Computed values

compound  case  functional  remark  E_seg^FS (substitutional site in bulk Rh → most stable site on either fracture surface, negative = bound) [eV]
Ru at the Σ3 (112)[1-10] symmetric tilt grain boundary in fcc Rh  one solute atom per 0.71 nm²  r²SCAN  not checked against measurements  -0.05